DFT results

Ti2N (P42/mnm), In incorporated on the N sublattice (In_N) by r2SCAN => atomic magnetic moment of indium 0 μB, relaxation volume ΔV_rel 28.3 Å^3, shortest In-Ti interatomic distance 2.40 angstrom